Simulation summary

compound; symmetry; method; net spin moment [μB per atom]
Rh9Ti7; C2/m, monoclinic; r2SCAN meta-GGA; 0.00